DFT results

unimolecular decomposition of InH₂I(g) to InH₂(g) and I(g) by r2SCAN-D4//ωB97X-D3(BJ) (remark: not checked against measurements) -> bond dissociation energy (BDE) at 0 K 3.03 eV
clean Si(100)-p(2×2) with buckled dimers, Si atom (bonded to O and 3 C) of intact adsorbed SiMe3(OH), θ = 0.85 nm⁻² by HSE06 ΔSCF on r2SCAN+rVV10 geometries (remark: its lab check passed, but had no case like this; at best metastable, as a reacted form is lower) -> Si 2p3/2 XPS binding energy referred to the vacuum level of the surface before adsorption and calibrated to a single measured peak 107.10 eV, Si 2p3/2 relative binding energy (substrate line set to zero) 2.81 eV
process Mo(NH₂)F(a) → Mo(HF)(NH)(a) on a β-Mo₂N(001) slab terminated by Mo/N by optB88-vdW//rev-vdW-DF2 (remark: the same calculation in rev-vdW-DF2 missed its lab check) -> energy barrier for the surface reaction from the adsorbed initial state 2.51 eV
4H-SiC (space group P63mc), B on Si's site next to O on C's site, 4H polytype, charge 0, spin 1/2, on the hexagonal site of C and the quasi-cubic site of Si, about Cs symmetry, nucleus: Si with 4 C at 1.88 to 1.90 Å, 2.64 Å from the atom with the most spin, mean of 2 alike by r2SCAN on HSE06 geometries -> integrated spin magnetization in the atom's Voronoi volume 0.034 electrons
clean hexagonal La₂O₃(0001), surface O atom (bonded to 3 La, and to Hf of the adsorbate; 0.5 Å above the adsorbate-free surface's top heavy atom) beside the adsorbed product of the step HfCl4 → HfCl3* + Cl*, θ = 0.83 nm⁻² by r2SCAN ΔSCF on r2SCAN+rVV10 geometries (remark: its lab check passed, but had no case like this; the product may have lower forms; a little less sure, as it converged slowly) -> O 1s XPS binding energy referred to the vacuum level of the surface before adsorption and calibrated to a single measured peak 534.18 eV
polar orthorhombic (Pca21) Hf0.5Zr0.5O2 with Sc on 6.25% of the cation sites and compensating vacancies on 1.56% of the O sites, (111) film at +2% biaxial strain, one quasi-random Hf15Zr15Sc2O63 cell, lowest unconstrained path found for polarization reversal in 32 formula units by DFT-PBEsol (remark: not checked against measurements; the path passes a structure below both polar states) -> ferroelectric switching barrier 16.8 meV per formula unit
a-SiO₂ after densification, reaction Si-O + HF → Si-F + H-O of one molecule with one Si-O bond, site selected as typical, Si–O distance 1.63 Å, first shell of 4 O for the attacked Si and 2 Si for the leaving O, Si–O–Si = 148° by rev-vdW-DF2 on r2SCAN+rVV10 geometries (remark: barely checked against measurements; the glass is a bond-switching model; probably about 0.2 eV too low, to judge by coupled cluster on molecules) -> relative TS energy ΔE_TS (w.r.t. the gas-phase reactant and guest-free glass) 1.10 eV, E_a (from the molecule's lowest state next to the bond) 0.30 eV
amorphous WO₃ with 4.1 × 10¹⁴ OH/cm² (model of W native oxide), full inhibitor layer of (dimethylamino)trimethylsilane (bound by SiMe3(NMe2) + H* → SiC3H9* + C2H7N), 1.46 nm² surface unit cell, packing density 2.7 molecules/nm² by ωB97M-V//r2SCAN+rVV10 (remark: r2SCAN+rVV10 missed its lab check on layers' densities and losses; one patch of a glass that a learned potential made; sensitive to the site) -> average reaction energy per molecule -0.99 eV, reaction energy of re-inserting the least stable molecule into the layer -0.41 eV
a free-standing (001) film of 6 cation layers cut from monoclinic (P21/c) HfO2, with 2 HF taken up on each face per 26 Å² cell by one-shot HSE06 on r2SCAN+rVV10 orbitals and geometries (remark: not checked against measurements; sensitive to the arrangement of H; the k-mesh can miss a band edge) -> E_vac − E_VBM at the surface with the higher E_vac 8.74 eV, ionization potential (IP) at the face with the lower vacuum level 8.17 eV, electron affinity referenced to the higher of the slab's two vacuum levels 2.87 eV, electron affinity E_ea of the termination with the lower vacuum energy 2.29 eV, computed electronic band gap (counting any surface states) 5.87 eV
gas-phase reaction TeMe(SMe) → TeMe + SMe by r2SCAN-D4//PBE0-D3(BJ) (remark: not checked against measurements; spin-orbit coupling is treated only roughly) -> DH_298 (bond dissociation enthalpy) 203.8 kJ mol⁻¹
amorphous InGaZnO4 of low density (4.75 g/cm³), O atom (bonded to 2 Ga and 1 Zn; 3.61 Å from the defect) at an O vacancy holding one H (charge -1; as H on metal; the missing O was bonded to 2 In and 1 Zn; nearest metals In at 2.1 Å, In at 2.1 Å, Zn at 2.2 Å, Zn at 2.7 Å and Zn at 3.6 Å) by HSE06 on r2SCAN geometries (remark: such values missed their lab check; a learned potential made the glass; metals trap two of the electrons, and in HSE06 such forms are almost never as stable as charge +1) -> NQCC C_Q for ¹⁷O -4.98 MHz
MoF₆ on C₂H₅/Mo(110) at a precoverage of 3.6 C₂H₅/nm², supercell area of 1.12 nm² by optB88-vdW//rev-vdW-DF2 (remark: the same calculation in rev-vdW-DF2 missed its lab check on clean surfaces; the layer rearranges into a higher form than its reference, and a lower one may exist; it binds differently on the clean surface) -> weakening of adsorption relative to the clean surface (positive if weaker) -0.55 eV
amorphous oxide of In and Zn in the atomic ratio 1:3, O atom (bonded to 1 In and 3 Zn; 3.42 Å from the defect) at interstitial H (charge -1; as a hydroxyl; nearest metals Zn at 2.0 Å, Zn at 2.2 Å, Zn at 2.6 Å, In at 2.6 Å and Zn at 2.7 Å) by DFT (r2SCAN) (remark: such values missed their lab check; a learned potential made the glass; it may ionize in a larger cell; metals trap two of the electrons, and in HSE06 such forms are almost never as stable as charge +1) -> NQCC C_Q for ¹⁷O 3.39 MHz, quadrupolar asymmetry parameter η_Q 0.22
decomposition of surface-bound AlCl₂ to surface-bound AlCl and chlorine adatom on Ir(111) by harmonic transition-state theory on optB88-vdW//rev-vdW-DF2 (remark: the same calculation in rev-vdW-DF2 missed its lab check on barriers) -> lg(k_fwd/s⁻¹) at 200 °C 8.9, lg(k_fwd/s⁻¹) at 300 °C 9.5, lg(k_fwd/s⁻¹) at 400 °C 10.0, log10 k_b (s⁻¹ per site, unit coverages) at 300 °C 10.8
amorphous Si3N4 with 4.3 NH2 and 4.3 NH per nm², reaction N-H* + Ru(acac)3 → N-Ru(acac)2* + Hacac (Ru(acac)3 = tris(acetylacetonato)ruthenium), 2.33 nm² cell, gas at 10 Pa by transition-state theory on rev-vdW-DF2//r2SCAN+rVV10 (remark: this method missed its lab check on sticking probabilities; its edge-sharing tetrahedra may be unusually reactive; one patch of a glass that a learned potential made; the slab has a lower form) -> common logarithm of the net per-site reaction rate in s⁻¹ at 150 °C, competition from other reactions ignored -11.9, common logarithm of the net per-site reaction rate in s⁻¹ at 250 °C, competition from other reactions ignored -10.3, common logarithm of the net per-site reaction rate in s⁻¹ at 350 °C, competition from other reactions ignored -9.3, common logarithm of the net per-site reaction rate in s⁻¹ at 450 °C, competition from other reactions ignored -8.5
Al,Ce-codoped m-HfO₂ (P21/c), 12.5% Al and 6.25% Ce per cation site, compensating V_O on 3.12% of O sites, zero stress, one Hf₂₆Al₄Ce₂O₆₂ special quasirandom structure (SQS) by r2SCAN+rVV10 -> mean atomic charge of Al from Bader analysis 2.59 e, mean atomic charge of Hf from Bader analysis 2.72 e, mean atomic charge of Ce from Bader analysis 2.39 e, mean atomic charge of O from Bader analysis -1.38 e
(100) germanium with a 2×1 dimer reconstruction and every dimer atom singly H-terminated, etch step (*Ge)2(*GeH)GeH + HF(g) + H2O(g) → (*Ge)2(*GeH)GeF + H2(g) + H2O(g) (HF replacing H, with H2O as the proton's relay), cell area 1.28 nm² by HSE06-D3(BJ)//r2SCAN+rVV10 (remark: its k-points omit Γ, so the gap may be too wide) -> computed pre-reaction bandgap of the thin slab with surface states 1.74 eV, vacuum-aligned HOMO level of the starting slab -5.12 eV, slab conduction band minimum (CBM) including surface states, relative to vacuum, before reaction -3.38 eV, computed thin-slab energy gap at the reaction saddle point, taking surface states into account 1.74 eV, computed HOMO–LUMO gap of the thin slab after the step (including surface states, any gaseous product removed) 1.75 eV, vacuum-referenced energy of the slab's highest occupied state after reaction and desorption of any volatile product -5.41 eV
the fcc Rh(111) / 4 atomic planes of fcc Al(111) / fcc Rh(111) junction, listed from the bottom up, strained by up to 3.2%, close-packed rows parallel, the two leads aligned by DFT (r2SCAN) (remark: this method missed its lab check; an idealized interface; it has moments that may be an artifact) -> work of adhesion between the Al and the upper Rh 5.09 J m⁻²
clean (0001) face of Al₂O₃ in the alpha phase, surface Al atom (bonded to 3 O, and to Cl of the adsorbate; 0.6 Å above the adsorbate-free surface's top heavy atom; one of 2 alike) beside reacted SiH2Cl2 (split into SiH2 (on O) and 2 × Cl (on Al)), θ = 0.73 nm⁻² by HSE06 ΔSCF on r2SCAN+rVV10 geometries (remark: its lab check passed, but had no case like this; its calibration, in a metal, may not carry over; other products may be lower) -> Al 2p3/2 XPS binding energy referred to the vacuum level of the surface before adsorption and calibrated to a single measured peak 78.39 eV
a free-standing (100) film of 8 cation layers cut from anatase (I41/amd) TiO2, 2×1 cell, with 4 HCl taken up on each face per 72 Å² cell by one-shot HSE06 on r2SCAN+rVV10 orbitals and geometries (remark: not checked against measurements; sensitive to the arrangement of H) -> IP − IP_bare (each from the bulk valence band edge and averaged over both faces) 1.06 eV
reaction Ru(Me-amd)* + O* → Ru(CH3NC(CH3)NCH2)* + OH* on Ru(10-11), Me-amd: N,N'-dimethylacetamidinate by optB88-vdW//rev-vdW-DF2 (remark: this method puts whole depositions too far uphill) -> reaction energy for separately adsorbed reactants and products 0.24 eV
gaseous Bi(OMe)3, name: trimethoxobismuth by ωB97X-D3(BJ) -> vibrational zero-point energy 3.414 eV
interstitial N at the Σ5 symmetric tilt grain boundary (310)[001] in NiSi₂ with the fluorite (CaF2) structure, areal solute density 1/0.92 nm⁻² by DFT-PBEsol (remark: not checked against measurements; the fracture surfaces are metastable; the cut leaves faces that lie above the crystal's plain ones) -> Rice-Wang strengthening energy per solute atom (positive = strengthening, negative = embrittling), solute left at its as-cleaved site 0.33 eV
tetragonal (P42/nmc) HfO2 with Ce on 6.25% of the cation sites, clamped to the polar phase's (001) plane at -2% biaxial strain, in its own lowest orientation, one quasi-random Hf30Ce2O64 cell by r2SCAN+rVV10 (remark: not checked against measurements) -> shortest pseudocubic lattice parameter 4.945 Å, intermediate pseudocubic lattice parameter 5.147 Å, pseudocubic long-axis length 5.212 Å
monoclinic ZrO₂(1̄11), hydroxylated (4.5 bridging OH per nm²), MoCl5 adsorbed on a full inhibitor layer of butanethiol (bound by BuSH + OH* → C4H9S* + H2O; 3.0 per nm²), surface cell area 1.33 nm² by transition-state theory on HSE06-D3(BJ)//r2SCAN+rVV10 (remark: not checked against measurements; with estimated vibrations) -> Arrhenius activation energy E_a,des for desorption of the intact molecule, T = 400 °C 2.53 eV, log10 of the rate coefficient for molecular desorption in s⁻¹ at 250 °C -6.7, log10 of the rate coefficient for molecular desorption in s⁻¹ at 400 °C -1.2, log10 of the rate coefficient for molecular desorption in s⁻¹ at 550 °C 2.2
tetragonal Al3 Ru2 (space group #139), Os₂Al₃-type crystal, [100] tensile test, cell otherwise free to relax by DFT (r2SCAN) -> [010] lateral strain at a longitudinal tensile strain of 13.8% -3.8 %, [010] lateral strain at a longitudinal tensile strain of 15% -4.5 %
Mo atom dissolved interstitially in amorphous Hf₄₁Si₁₁N₄₈, initially placed in the largest voids and relaxed, averaged over sites by DFT (r2SCAN) (remark: a learned potential made the glass) -> Bader partial charge of molybdenum at rest, not at the saddle point 0.36 e, Bader volume of Mo at its equilibrium site 17.9 Å^3, local moment on the Mo atom at its resting site 0.0 μB, distance from Mo to its nearest neighbor at rest 2.16 Å
single Cu adatom at a close-packed step on Cu(100) with 50% Ru in the edge row, at every other site by transition-state theory on RPBE with PBEsol's prefactor (remark: the same calculation in r2SCAN+rVV10 missed its lab check on barriers; the added element's arrangement is assumed; the prefactor is assumed, and may be tenfold off) -> per-path rate constant for interlayer exchange down the step at 25 °C 360000 s⁻¹, per-path rate constant for interlayer exchange down the step at 100 °C 9.3e+06 s⁻¹, per-path rate constant for interlayer exchange down the step at 250 °C 3.8e+08 s⁻¹, per-path rate constant for interlayer exchange down the step at 400 °C 2.9e+09 s⁻¹
clean Si0.75Ge0.25(001)-2×1, band of the Si-H stretch of SiH3 bonded to Si (one mode per cell) at the reacting site after the step SiH4(g) → SiH3* + H* (at the two atoms of one dimer (bare Si and bare Si)), 2.4 nm² surface cell by r2SCAN+rVV10 (remark: the product may have lower forms) -> avg. bond length (stretching bonds) 1.485 Å, Cartesian interatomic force constant along the bond 16.6 eV/Å²
the gas-phase dissociative ionization e⁻ + TiMeF3 → TiMeF2⁺ + F + 2 e⁻ by r2SCAN-D4//ωB97X-D3(BJ) (remark: not checked against measurements) -> 0 K thermochemical limit for the reaction 14.35 eV
Hf₀.₅Zr₀.₅O₂ (polar orthorhombic Pca2₁) doped with Y on 6.25% of the cation sublattice and charge-balanced by vacancies on 1.56% of O sites, (111) film, +3% biaxial strain, Hf₁₅Zr₁₅Y₂O₆₃ SQS cell, single domain, axis 1 = long axis, axis 3 ∥ P (fluorite reference) by DFT (LDA) (remark: not checked against measurements) -> second-order elastic constant C44 72 GPa, second-order elastic constant C55 44 GPa, second-order elastic constant C66 81 GPa
ZrO₂ (polar orthorhombic Pca2₁) doped with Mn on 3.12% of the cation sublattice and charge-balanced by vacancies on 1.56% of O sites, σ = 0, Zr₃₁MnO₆₃ SQS (one configuration), homogeneous P reversal through Pbcm, O anions traversing the metal planes by DFT (r2SCAN) (remark: the same calculation in r2SCAN+rVV10 missed its lab check; real films switch at far lower fields) -> intrinsic coercive field from the maximum slope of the switching path, forward 14.5 MV/cm, E_c (intrinsic, max. path slope, backward) 14.5 MV/cm